{"compound": "reduced-density amorphous InGaZnO₄ (ρ = 5.53 g cm⁻³)", "system": "O atom (of those within 4 Å) whose 1s level changes most at an O vacancy holding one H (charge -1; with two electrons trapped on metals)", "method": "HSE06 ΔSCF on r²SCAN geometries", "remark": "not checked against measurements; a learned potential made the glass; some sites may ionize in a larger cell; some sites aren't minima in HSE06; some sites include a lasting rearrangement of the glass; most sites are probably less stable than at charge +1", "site-to-site variation (1σ) in the O 1s core-level shift across 24 sites [eV]": 0.60}